Relaxed structures from a DFT study of the reaction Si-O + H2S → Si-SH + H-O of one molecule with one Si-O bond in porous organosilicate glass (SiCOH) with two methyl groups to three Si (modelled as Si27C18O45H54)

They can include metastable forms, forms that only their symmetry keeps from distorting, and reference structures, such as a clean host or a free molecule. Many lattices were held, and may come from another functional. Learned potentials proposed many of the starting structures, and made any amorphous part.

A cell of the film with the gas or its products, at a minimum along the reaction's path (18 C, 56 H, 45 O, 1 S and 27 Si atoms), relaxed in r2SCAN+rVV10:
147
Lattice="12.8993 0.5674 -0.1927 0.5635 13.8189 0.6323 -0.2116 0.6282 13.1266" pbc="T T T"
Si 7.534 0.358 0.114
H 8.239 2.694 0.112
O 0.886 2.845 0.377
H 3.729 0.314 0.54
H 6.526 2.576 0.565
O 1.02 12.294 0.631
C 7.508 2.105 0.675
O 10.267 6.681 0.68
O 7.303 10.695 1.036
O 9.568 13.53 1.006
O 2.015 5.974 1.301
H 4.386 11.519 1.391
O 6.986 13.287 1.544
O 0.766 0.542 1.615
O 10.842 11.31 1.61
H 7.789 2.154 1.732
Si 0.523 2.12 1.765
O 11.891 3.028 1.988
O 12.491 6.61 2.109
Si 6.714 11.769 2.099
Si 10.564 12.846 2.076
Si 0.679 12.874 2.112
O 11.967 13.638 2.094
Si 10.864 6.577 2.191
C 4.925 11.456 2.343
H 5.22 0.995 2.384
H 1.145 8.71 2.444
Si 1.16 6.292 2.648
H 4.778 10.449 2.749
H 3.444 1.71 2.799
O 10.447 5.117 2.807
O 1.503 2.695 2.928
H 10.542 8.906 2.878
H 4.495 12.181 3.039
H 2.336 11.383 3.139
H 9.1 7.938 3.211
C 10.194 7.93 3.232
C 1.446 8.007 3.228
Si 11.25 3.8 3.273
S 4.366 0.955 3.417
C 1.333 11.734 3.392
H 2.5 8.182 3.463
H 0.683 10.857 3.481
O 7.55 11.604 3.486
O 9.902 12.855 3.546
H 7.5 3.106 3.792
O 1.621 5.214 3.785
O 10.256 2.805 4.052
H 0.859 8.228 4.125
Si 1.209 3.703 4.18
O 12.497 4.202 4.257
H 10.511 7.811 4.274
H 1.376 12.221 4.37
Si 8.573 12.453 4.424
H 12.736 1.102 4.63
H 5.995 2.998 4.729
C 7.079 2.869 4.772
H 12.043 13.715 4.908
O 7.811 13.832 4.858
Si 7.526 1.176 5.337
Si 10.504 1.843 5.359
O 2.037 3.227 5.462
H 7.488 3.598 5.482
H 9.556 10.523 5.567
O 9.119 1.079 5.684
C 12.397 14.435 5.652
C 9.089 11.462 5.879
H 2.893 13.928 6.189
H 3.86 0.656 6.256
C 2.782 0.593 6.428
H 8.231 11.226 6.515
H 9.81 12.025 6.48
O 10.833 2.814 6.612
H 12.685 13.893 6.558
O 6.718 0.805 6.701
H 12.295 5.52 6.721
Si 2.043 2.239 6.768
O 0.507 2.03 7.238
Si 12.035 3.259 7.602
C 12.144 5.092 7.717
O 2.857 3.023 7.935
H 3.176 13.766 7.929
H 8.216 3.257 8.034
H 11.225 5.519 8.131
Si 6.662 1.35 8.232
O 5.315 2.232 8.421
H 11.769 12.167 8.39
H 9.059 1.818 8.604
H 0.077 4.828 8.552
C 8.122 2.377 8.678
O 11.698 2.567 9.039
Si 3.904 2.636 9.113
H 10.187 12.059 9.188
H 11.096 13.581 9.218
C 11.19 12.49 9.261
H 8.014 2.722 9.713
H 4.455 4.955 9.651
O 7.138 13.851 9.822
O 3.319 1.337 9.91
C 4.129 4.082 10.227
H 9.536 5.924 10.325
Si 12.044 2.709 10.609
H 3.195 4.343 10.734
O 12.381 10.377 10.801
Si 12.018 11.977 10.813
O -0.051 3.558 10.986
H 4.89 3.882 10.989
H 8.516 7.174 11.053
H 7.171 9.146 11.08
H 3.69 7.337 11.236
O 0.495 12.239 11.229
O 0.164 0.976 11.268
H 9.81 3.426 11.314
C 9.175 6.331 11.275
Si 6.935 13.487 11.374
H 10.001 1.669 11.45
C 10.503 2.631 11.609
O 11.389 8.074 11.615
O 7.671 12.088 11.688
H 8.579 5.561 11.774
O 5.369 13.332 11.754
Si 4.033 14.256 11.89
O 1.255 5.587 12.04
Si 12.387 9.286 12
H 5.736 9.643 11.98
O 2.795 13.208 12.006
C 6.8 9.405 12.076
O 11.052 12.233 12.119
Si 1.199 13.291 12.227
Si 0.152 4.444 12.32
Si 10.578 6.857 12.335
C 3.618 7.155 12.312
O 7.576 14.69 12.276
O 0.976 8.18 12.471
O 11.632 5.638 12.569
H 4.243 6.291 12.555
C 3.515 1.525 12.741
H 2.634 2.175 12.749
H 4.403 2.165 12.745
H 10.696 2.728 12.683
H 6.903 8.53 12.724
Si 7.71 10.849 12.745
Si 1.885 6.874 12.827
H 4.027 8.026 12.833
O 9.272 10.465 12.983
O 11.832 10.036 13.347
Si 10.678 11.186 13.308

A cell of the film with the gas or its products, at a minimum along the reaction's path (18 C, 56 H, 45 O, 1 S and 27 Si atoms), relaxed in r2SCAN+rVV10:
147
Lattice="12.8993 0.5674 -0.1927 0.5635 13.8189 0.6323 -0.2116 0.6282 13.1266" pbc="T T T"
Si 7.557 0.352 0.138
H 8.226 2.699 0.056
O 0.895 2.849 0.417
H 3.744 0.306 0.525
C 7.556 2.105 0.685
H 6.56 2.557 0.654
O 10.23 6.637 0.666
O 1.058 12.265 0.676
O 7.207 10.699 1.035
O 9.585 13.504 1.019
O 1.993 5.997 1.292
H 4.35 11.589 1.531
O 0.783 0.536 1.638
O 10.873 11.296 1.646
O 7.01 13.3 1.587
H 7.925 2.172 1.714
Si 0.532 2.112 1.801
O 11.892 3.008 2.012
H 3.929 2.092 2.128
O 12.459 6.588 2.082
Si 6.712 11.785 2.134
Si 10.587 12.837 2.095
Si 0.7 12.867 2.144
O 11.986 13.634 2.105
Si 10.833 6.549 2.175
H 1.073 8.72 2.423
C 4.925 11.551 2.463
Si 1.121 6.301 2.632
H 5.427 0.981 2.691
O 10.422 5.091 2.802
H 10.504 8.88 2.86
H 4.755 10.573 2.925
O 1.494 2.692 2.974
H 4.545 12.326 3.135
S 4.242 1.355 3.201
H 9.068 7.906 3.199
C 10.162 7.903 3.216
C 1.373 8.022 3.211
H 2.345 11.386 3.202
Si 11.239 3.79 3.285
C 1.338 11.736 3.44
H 2.421 8.211 3.461
H 0.69 10.857 3.524
O 7.601 11.574 3.482
O 9.927 12.863 3.568
H 7.488 3.072 3.792
O 1.592 5.233 3.773
O 10.252 2.792 4.072
H 0.771 8.234 4.101
Si 1.188 3.729 4.196
O 12.475 4.221 4.27
H 10.483 7.785 4.256
H 1.367 12.227 4.417
Si 8.598 12.438 4.434
H 12.744 1.115 4.607
C 7.091 2.839 4.783
H 6.008 2.979 4.765
H 12.07 13.702 4.91
O 7.804 13.803 4.869
Si 7.54 1.146 5.346
Si 10.514 1.818 5.367
O 2.006 3.299 5.5
H 7.523 3.567 5.48
H 9.6 10.517 5.573
C 12.422 14.431 5.646
O 9.134 1.038 5.679
C 9.116 11.446 5.888
H 2.929 14.011 6.104
H 3.891 0.755 6.168
C 2.819 0.651 6.356
H 8.255 11.191 6.514
H 9.823 12.013 6.502
H 12.736 13.9 6.55
O 10.833 2.775 6.634
O 6.735 0.783 6.713
H 12.284 5.492 6.743
Si 2.042 2.265 6.766
O 0.514 2.007 7.242
Si 12.04 3.225 7.617
C 12.131 5.058 7.736
H 3.251 13.786 7.834
O 2.847 3.029 7.953
H 8.155 3.297 8.021
H 11.206 5.475 8.147
Si 6.665 1.344 8.237
O 5.294 2.19 8.413
H 11.776 12.23 8.425
H 9.051 1.892 8.598
H 0.058 4.8 8.576
C 8.095 2.419 8.672
O 11.716 2.53 9.055
Si 3.896 2.614 9.119
H 10.183 12.152 9.207
C 11.2 12.546 9.3
H 11.147 13.64 9.29
H 7.979 2.769 9.703
H 4.479 4.92 9.672
O 7.18 13.854 9.842
O 3.293 1.314 9.902
C 4.153 4.045 10.245
H 9.522 5.859 10.316
Si 12.049 2.668 10.629
H 3.228 4.312 10.767
O 12.315 10.355 10.793
Si 12 11.964 10.843
O -0.035 3.509 11.02
H 4.923 3.831 10.993
H 8.495 7.11 11.032
H 7.223 9.139 11.098
H 3.659 7.34 11.218
O 0.15 0.921 11.293
H 9.818 3.408 11.318
C 9.157 6.271 11.262
O 0.503 12.173 11.288
H 9.984 1.648 11.441
Si 6.948 13.486 11.389
C 10.497 2.602 11.613
O 11.348 8.042 11.608
O 7.676 12.085 11.709
O 5.375 13.33 11.738
H 8.562 5.502 11.764
H 5.745 9.629 11.931
Si 4.03 14.238 11.881
O 1.246 5.565 12.047
Si 12.34 9.259 11.989
O 2.802 13.179 12.016
C 6.805 9.399 12.075
O 11.031 12.213 12.147
Si 0.151 4.417 12.34
Si 10.552 6.813 12.325
C 3.591 7.164 12.295
Si 1.209 13.247 12.261
O 7.578 14.683 12.305
O 0.937 8.163 12.439
H 4.222 6.305 12.541
O 11.622 5.608 12.563
C 3.527 1.512 12.724
H 4.423 2.141 12.719
H 2.651 2.17 12.74
H 10.682 2.686 12.69
H 6.885 8.527 12.73
Si 1.86 6.872 12.814
H 3.995 8.041 12.81
Si 7.68 10.851 12.773
O 9.235 10.477 13.066
O 11.796 9.999 13.346
Si 10.664 11.17 13.342

A cell of the film with the gas or its products, at a minimum along the reaction's path (18 C, 56 H, 45 O, 1 S and 27 Si atoms), relaxed in r2SCAN+rVV10:
147
Lattice="12.8993 0.5674 -0.1927 0.5635 13.8189 0.6323 -0.2116 0.6282 13.1266" pbc="T T T"
Si 7.665 0.958 0.307
O 0.672 2.995 0.492
C 8.049 2.733 0.601
H 7.127 3.323 0.57
O 10.268 6.883 0.648
H 3.659 0.888 0.779
O 0.913 12.382 0.859
O 9.535 13.812 1.118
O 2.124 6.083 1.312
O 7.518 10.926 1.258
O 6.524 0.599 1.399
O 10.787 11.502 1.479
H 4.627 11.682 1.543
H 8.484 2.86 1.6
O 0.638 0.695 1.752
Si 0.383 2.273 1.899
O 12.547 6.698 1.959
Si 10.926 6.784 2.131
H 5.442 8.672 2.059
Si 10.462 12.963 2.115
H 6.531 13.621 2.066
O 11.754 3.158 2.164
H 1.102 8.848 2.333
Si 0.578 13.012 2.323
O 11.866 13.733 2.31
Si 1.189 6.43 2.599
H 7.058 8.205 2.613
Si 6.763 10.65 2.664
O 10.426 5.384 2.811
C 6.223 8.891 2.795
H 10.784 9.154 2.773
S 5.081 11.994 2.773
O 1.387 2.863 3.032
C 1.403 8.17 3.139
C 10.43 8.205 3.186
H 9.344 8.266 3.297
H 6.606 2.265 3.441
Si 11.148 4.06 3.379
H 2.445 8.384 3.398
H 2.343 11.78 3.52
O 9.741 12.772 3.543
H 0.776 10.968 3.631
C 1.269 11.945 3.645
O 1.588 5.406 3.803
H 5.816 8.682 3.788
O 7.731 11.052 3.893
H 0.789 8.389 4.018
H 5.153 1.675 4.235
O 10.076 3.2 4.21
Si 1.125 3.922 4.243
H 10.854 8.087 4.19
O 12.411 4.483 4.331
C 6.154 2.078 4.418
H 12.336 1.212 4.631
Si 8.724 12.115 4.634
H 1.102 12.39 4.63
H 11.585 13.939 4.783
H 6.045 3.032 4.945
C 11.392 0.76 4.954
H 2.312 0.478 5.123
O 7.799 13.268 5.292
Si 7.176 0.903 5.39
Si 10.166 2.062 5.387
H 10.308 10.436 5.467
O 8.694 1.445 5.571
O 1.934 3.487 5.557
C 9.708 11.236 5.912
C 2.675 0.772 6.114
H 3.759 0.906 6.054
H 10.39 11.934 6.408
H 12.181 13.959 6.46
Si 1.847 2.307 6.692
H 9.061 10.796 6.677
O 10.575 2.805 6.775
H 12.036 5.536 6.773
O 6.569 0.697 6.888
O 0.275 2.015 6.969
H 3.043 13.766 7.44
Si 11.918 3.229 7.583
H 7.795 3.486 7.821
C 12.047 5.056 7.756
O 2.486 2.903 8.057
Si 6.433 1.483 8.303
O 4.992 2.232 8.326
H 11.21 5.454 8.34
H 12.377 12.444 8.413
H 0.074 4.764 8.463
H 8.763 2.23 8.59
C 7.778 2.706 8.588
H 10.684 12.311 8.934
O 11.848 2.507 9.04
Si 3.657 2.654 9.15
C 11.664 12.722 9.195
H 11.588 13.814 9.213
H 4.203 5.019 9.437
H 7.628 3.184 9.563
O 3.212 1.424 10.124
C 3.937 4.197 10.109
O 7.011 14.182 10.116
H 9.325 6.319 10.261
Si 12.058 2.723 10.627
H 3.037 4.487 10.661
H 4.755 4.074 10.828
O 12.491 10.472 10.773
Si 12.23 12.091 10.818
O 12.836 4.147 10.855
H 9.783 3.475 11.122
H 3.572 7.255 11.092
H 8.428 7.577 11.125
H 6.862 9.668 11.123
H 9.936 1.72 11.316
C 9.036 6.676 11.254
O 0.118 1 11.415
C 10.439 2.678 11.488
O 0.719 12.235 11.47
Si 3.43 0.718 11.574
O 11.411 8.203 11.58
H 8.41 5.911 11.725
Si 6.91 13.894 11.691
O 6.961 1.328 11.891
Si 12.415 9.4 11.988
O 11.106 12.36 11.991
O 7.71 12.528 11.988
O 1.134 5.664 12.111
C 3.569 7.148 12.18
C 6.613 9.879 12.168
H 5.572 10.218 12.195
O 5.376 13.672 12.165
Si 10.51 7.04 12.283
Si 0.017 4.526 12.356
O 11.456 5.724 12.445
H 4.196 6.29 12.44
O 0.981 8.27 12.53
Si 1.226 13.374 12.495
O 2.839 13.418 12.47
H 10.554 2.799 12.571
H 4.024 8.045 12.611
H 6.688 8.943 12.731
H 2.549 2.608 12.843
Si 1.869 6.933 12.828
C 3.441 1.978 12.914
H 4.322 2.624 12.851
O 9.265 10.641 12.87
Si 7.725 11.166 12.86
H 8.542 3.775 13.006
Si 10.68 11.356 13.199
O 11.816 10.189 13.293

A cell of the film after the reaction (18 C, 56 H, 45 O, 1 S and 27 Si atoms), relaxed in r2SCAN+rVV10:
147
Lattice="12.8993 0.5674 -0.1927 0.5635 13.8189 0.6323 -0.2116 0.6282 13.1266" pbc="T T T"
Si 7.613 0.895 0.324
O 0.691 3.023 0.455
C 7.992 2.679 0.568
H 7.061 3.255 0.605
H 3.566 0.643 0.685
O 10.154 6.833 0.67
O 0.943 12.388 0.785
O 9.499 13.768 1.139
O 2.02 6.161 1.274
O 7.287 11.019 1.275
O 6.493 0.55 1.444
H 8.512 2.831 1.52
O 10.78 11.494 1.614
O 0.69 0.701 1.689
Si 0.409 2.274 1.849
O 12.449 6.683 1.949
O 11.771 3.127 2.107
Si 10.83 6.72 2.145
Si 10.491 13.006 2.146
H 6.508 13.569 2.13
Si 0.609 13.026 2.243
O 11.898 13.789 2.216
H 5.412 8.729 2.307
H 0.954 8.875 2.346
Si 1.086 6.456 2.574
H 7.097 8.249 2.564
O 10.37 5.292 2.798
H 10.602 9.071 2.846
Si 6.806 10.683 2.788
C 6.302 8.914 2.919
O 1.395 2.867 2.997
C 1.26 8.191 3.144
S 5.141 11.999 3.161
Si 11.139 3.983 3.339
C 10.319 8.094 3.252
H 9.24 8.097 3.425
H 2.295 8.42 3.418
H 2.318 11.658 3.351
H 6.957 2.305 3.463
H 0.694 11.005 3.599
C 1.278 11.93 3.552
O 9.847 12.917 3.623
O 1.523 5.421 3.755
O 7.978 11.033 3.847
H 0.632 8.384 4.019
H 6.061 8.644 3.951
H 5.417 1.772 4.122
O 10.101 3.064 4.156
Si 1.103 3.927 4.201
H 10.804 7.976 4.228
O 12.39 4.432 4.296
H 5.64 12.432 4.334
C 6.421 2.11 4.396
H 1.232 12.405 4.536
H 12.499 1.238 4.587
Si 8.859 12.139 4.66
H 11.805 13.881 4.788
H 6.326 3.052 4.946
H 2.378 0.524 5.127
O 7.822 13.204 5.322
Si 7.309 0.857 5.403
Si 10.29 1.969 5.363
O 1.927 3.534 5.518
H 10.545 10.564 5.489
O 8.872 1.246 5.606
C 12.154 14.556 5.571
H 3.864 1.075 5.926
C 9.864 11.292 5.941
C 2.799 0.869 6.078
H 10.464 12.023 6.491
H 12.434 13.968 6.451
Si 1.93 2.376 6.674
O 10.673 2.784 6.713
H 12.103 5.528 6.711
H 9.231 10.766 6.662
O 6.644 0.715 6.88
O 0.385 2.028 7.027
H 3.281 13.875 7.439
Si 11.978 3.238 7.565
C 12.077 5.07 7.704
H 7.894 3.472 7.817
O 2.624 3.022 7.989
H 11.207 5.466 8.239
Si 6.52 1.48 8.309
O 5.087 2.238 8.354
H 0.074 4.803 8.448
H 11.928 12.466 8.451
H 8.857 2.215 8.595
C 7.874 2.695 8.588
O 11.833 2.534 9.024
Si 3.73 2.686 9.127
H 10.282 12.352 9.11
C 11.284 12.754 9.288
H 11.222 13.848 9.304
H 4.337 5.024 9.53
H 7.725 3.181 9.559
O 3.191 1.443 10.03
O 7.113 14.157 10.099
C 4.022 4.183 10.156
H 9.293 6.243 10.274
Si 12.026 2.759 10.611
H 3.11 4.478 10.686
O 12.779 4.196 10.832
O 12.276 10.516 10.797
H 4.806 4.005 10.9
Si 11.986 12.129 10.86
H 9.746 3.496 11.11
H 3.478 7.369 11.064
H 8.335 7.463 11.125
H 6.854 9.598 11.222
H 9.902 1.739 11.289
C 8.977 6.589 11.263
O 0.101 1.057 11.412
O 0.489 12.307 11.392
C 10.404 2.697 11.467
O 11.278 8.214 11.608
H 8.377 5.801 11.728
Si 6.885 13.831 11.655
O 6.882 1.241 11.924
Si 12.274 9.424 11.997
O 7.663 12.457 11.979
O 5.321 13.599 11.993
O 1.078 5.717 12.073
O 10.946 12.367 12.113
Si 3.937 14.455 12.066
C 3.476 7.253 12.151
C 6.548 9.836 12.245
H 5.507 10.176 12.207
O 2.758 13.34 12.212
Si -0.014 4.56 12.341
Si 10.426 7.012 12.307
H 4.116 6.402 12.404
Si 1.156 13.383 12.391
O 11.425 5.736 12.477
O 0.862 8.319 12.47
H 10.52 2.809 12.551
H 3.917 8.153 12.589
H 2.489 2.45 12.815
Si 1.777 7.007 12.788
H 6.594 8.917 12.838
C 3.371 1.803 12.855
H 4.262 2.438 12.852
H 8.413 3.713 12.905
Si 7.613 11.158 12.941
O 9.148 10.637 13.09
O 11.715 10.176 13.343
Si 10.583 11.347 13.327

A cell of the film after the gas was taken out (18 C, 54 H, 45 O and 27 Si atoms), relaxed in r2SCAN+rVV10:
144
Lattice="12.8993 0.5674 -0.1927 0.5635 13.8189 0.6323 -0.2116 0.6282 13.1266" pbc="T T T"
H 8.237 2.685 0.046
O 0.865 2.886 0.466
H 3.89 0.419 0.626
O 10.193 6.65 0.578
C 7.669 2.079 0.759
O 1.126 12.267 0.812
Si 8.205 14.146 0.842
H 6.667 2.504 0.858
O 7.053 10.672 1.019
O 9.67 13.464 1.055
O 1.992 6.058 1.25
O 0.837 0.587 1.726
H 8.171 2.162 1.729
O 11.028 11.301 1.672
O 7.113 13.263 1.669
H 4.348 11.792 1.839
Si 0.539 2.161 1.865
O 12.433 6.617 1.977
O 11.888 3.013 2.076
Si 10.807 6.582 2.084
Si 10.678 12.824 2.14
Si 6.768 11.754 2.195
O 12.043 13.675 2.189
H 0.968 8.799 2.308
Si 0.759 12.912 2.259
Si 1.079 6.381 2.558
O 10.398 5.132 2.726
C 5.008 11.665 2.704
H 10.522 8.916 2.794
O 1.487 2.778 3.033
C 10.148 7.942 3.126
H 9.055 7.975 3.09
C 1.274 8.119 3.11
H 4.791 10.692 3.155
Si 11.211 3.862 3.292
H 2.311 8.34 3.378
O 7.769 11.4 3.434
H 2.424 11.529 3.414
H 4.774 12.442 3.439
H 0.788 10.902 3.633
C 1.386 11.818 3.592
O 10.005 12.815 3.607
H 7.287 2.834 3.714
O 1.546 5.354 3.737
H 0.648 8.321 3.985
H 5.675 2.219 4.12
O 10.198 2.92 4.114
Si 1.148 3.863 4.205
H 10.447 7.798 4.17
O 12.432 4.348 4.267
C 6.663 2.454 4.527
Si 8.725 12.233 4.453
H 12.619 1.136 4.632
H 1.325 12.304 4.569
H 11.914 13.774 4.867
O 7.855 13.488 5.015
H 2.43 0.518 5.092
Si 7.417 0.981 5.334
H 6.538 3.265 5.254
Si 10.413 1.899 5.379
H 9.898 10.307 5.406
O 1.949 3.506 5.545
C 12.272 14.469 5.631
O 8.993 1.193 5.668
C 9.34 11.158 5.807
H 3.934 1.042 5.87
C 2.872 0.843 6.041
H 8.515 10.774 6.413
H 10.008 11.724 6.465
H 12.549 13.902 6.526
O 6.675 0.678 6.749
Si 2.02 2.338 6.69
O 10.8 2.782 6.683
H 12.264 5.484 6.814
O 0.501 1.968 7.126
H 3.364 13.832 7.385
Si 12.069 3.181 7.613
C 12.196 5.006 7.796
H 8.02 3.315 7.899
O 2.781 2.984 7.967
Si 6.615 1.317 8.242
H 11.317 5.412 8.308
O 5.21 2.112 8.395
H 8.979 1.983 8.541
H 11.943 12.37 8.476
C 8.003 2.473 8.598
H 0.18 4.711 8.574
O 11.832 2.444 9.047
Si 3.848 2.604 9.126
H 10.316 12.338 9.19
C 11.345 12.68 9.339
H 11.343 13.776 9.37
H 4.49 4.926 9.547
H 7.882 2.874 9.611
O 7.202 13.881 9.911
O 3.247 1.369 10.004
C 4.161 4.087 10.169
H 9.521 5.838 10.234
Si 12.067 2.625 10.637
H 3.252 4.394 10.697
O 12.289 10.372 10.758
H 4.942 3.897 10.913
Si 12.05 11.99 10.883
O -0.009 3.457 11.048
H 8.467 7.066 10.951
H 3.624 7.315 11.137
H 7.388 9.123 11.124
H 9.805 3.405 11.188
C 9.148 6.242 11.181
O 0.107 0.872 11.395
H 9.951 1.649 11.372
O 0.579 12.109 11.441
C 10.463 2.604 11.535
O 11.319 8.038 11.527
Si 6.966 13.513 11.455
H 8.568 5.459 11.681
O 7.651 12.085 11.746
O 5.393 13.412 11.808
Si 12.308 9.252 11.93
H 5.84 9.523 11.876
O 1.237 5.552 12.036
Si 4.046 14.308 11.985
C 6.902 9.357 12.076
Si 10.53 6.805 12.248
C 3.568 7.179 12.221
O 11.03 12.215 12.153
O 2.838 13.232 12.151
Si 0.142 4.406 12.345
O 0.905 8.155 12.368
Si 1.244 13.233 12.387
O 7.639 14.678 12.379
O 11.599 5.605 12.509
H 4.213 6.338 12.492
H 10.605 2.721 12.616
H 4.462 2.261 12.737
H 3.963 8.079 12.7
H 7.001 8.492 12.738
C 3.59 1.603 12.815
Si 1.845 6.884 12.764
Si 7.655 10.857 12.814
H 2.698 2.237 12.876
O 9.207 10.569 13.203
O 11.763 9.967 13.3
Si 10.684 11.187 13.367

A cell of the film with the gas or its products, at a minimum along the reaction's path (18 C, 56 H, 45 O, 1 S and 27 Si atoms), relaxed in r2SCAN+rVV10:
147
Lattice="13.2797 -0.2623 0.3669 -0.2554 13.3476 0.0317 0.3638 0.0324 12.6453" pbc="T T T"
O 4.163 11.41 0.177
Si 6.626 3.284 0.318
O 10.1 1.56 0.435
O 3.364 0.462 0.558
O 8.215 3.388 0.586
O 4.177 6.496 0.646
Si 3.699 8.033 0.742
O 5.008 8.988 0.701
O 6.709 10.976 0.761
Si 11.975 4.667 0.942
Si 12.073 12.341 1.003
Si 7.444 12.365 1.095
O 11.657 8.339 1.153
Si 9.519 2.77 1.32
H 1.371 2.505 1.442
O 10.632 3.916 1.464
O 6.604 0.1 1.563
O 5.906 2.625 1.608
H 12.525 1.313 1.7
H 0.63 5.966 1.665
O 11.981 10.897 1.725
H 2.914 3.258 1.852
Si 3.045 0.84 2.104
C 2.208 2.472 2.145
O 2.882 8.212 2.111
O 0.529 9.368 2.066
C 12.362 0.353 2.2
Si 12.236 9.393 2.231
O 8.542 12.127 2.258
C 12.991 5.212 2.373
Si 5.962 1.266 2.482
H -0.001 4.625 2.634
H 11.401 0.41 2.721
O 9.135 2.226 2.784
O 1.926 13.013 2.845
H 13.155 0.195 2.935
O 4.465 0.884 2.922
H 12.429 5.923 2.988
Si 1.827 9.072 2.995
H 1.832 2.707 3.146
O 2.54 10.485 3.377
O 11.462 9.154 3.629
O 6.84 1.474 3.822
Si 8.566 12.002 3.887
Si 2.047 11.892 4.022
Si 8.438 1.641 4.128
H 6.886 10.228 4.116
H 6.133 11.821 4.129
H 0.95 7.153 4.251
O 9.847 11.125 4.305
O 9.038 0.162 4.45
C 1.375 8.128 4.508
C 6.995 11.251 4.489
O 0.541 11.671 4.589
H 8.811 8.195 4.848
H 11.692 -0.03 4.878
Si 10.646 9.823 4.863
H 4.229 12.403 5.03
H 2.254 7.959 5.137
H 0.633 8.679 5.096
H 8.28 3.756 5.333
C 3.191 12.407 5.368
C 8.711 2.772 5.541
C 9.516 8.575 5.595
H 6.948 11.226 5.582
H 3.22 0.072 5.684
H 9.779 2.904 5.734
C 12.108 -0.121 5.882
H 12.798 0.715 6.043
H 10.087 7.724 5.978
O 11.685 10.354 6
Si 12.712 11.612 6.123
H 3.097 11.724 6.219
H 8.944 8.996 6.426
H 8.248 2.382 6.452
H 11.286 -0.022 6.595
O 0.166 11.794 7.211
H 1.772 1.3 7.398
H 11.854 2.615 7.717
H 10.29 1.805 7.853
H 2.91 0.153 8.132
H 3.033 3.847 8.051
C 1.943 0.646 8.261
H 6.222 0.759 8.315
C 11.069 2.321 8.421
H 4.491 4.721 8.527
Si 0.323 12.773 8.501
H 7.018 2.313 8.616
H 0.387 4.664 8.584
H 10.633 3.23 8.845
C 3.467 4.483 8.83
H 2.899 5.417 8.854
H 1.191 8.981 8.933
O 12.438 -0.078 9.049
C 6.779 1.339 9.057
H 2.011 1.271 9.157
H 2.395 7.701 9.172
H 2.886 9.401 9.191
H 7.723 0.824 9.267
C 2.093 8.704 9.488
Si 11.721 1.207 9.727
O 0.608 11.831 9.792
H 12.262 4.884 9.917
H 0.575 5.82 9.919
H 6.18 5.96 9.906
C 13.332 4.651 9.963
H 11.502 7.669 10.118
H 4.905 7.16 10.21
S 9.286 5.235 10.278
H 5.353 9.757 10.286
O 4.401 2.303 10.353
H 6.399 11.187 10.398
Si 3.441 3.608 10.457
O 10.471 0.665 10.628
Si 5.822 1.558 10.609
O 12.805 1.94 10.698
H 8.802 4.04 10.651
C 5.725 6.6 10.669
H 7.067 9.577 10.7
O 1.935 3.125 10.825
Si 0.357 3.527 10.775
C 6.183 10.208 10.838
H 11.644 9.273 10.859
H 6.495 7.309 10.985
C 11.34 8.236 11.041
O 2.789 12.428 11.111
O 5.473 0.106 11.258
H 10.267 8.24 11.257
Si 1.795 8.786 11.304
Si 1.295 11.816 11.25
H 9.864 5.438 11.475
O 6.738 2.423 11.641
O 3.989 4.553 11.659
O 1.334 10.281 11.748
O 0.617 7.758 11.75
Si 5.151 5.603 12.106
O 3.157 8.403 12.087
Si 3.995 12.8 12.127
Si 10.299 0.259 12.181
O 0.488 12.682 12.34
Si 12.294 7.524 12.442
O 8.564 12.974 12.427
O 13.175 3.674 12.645
Si 5.778 10.415 12.623
O 11.158 12.528 12.647
O 6.406 4.793 12.743
O 11.846 5.978 12.696
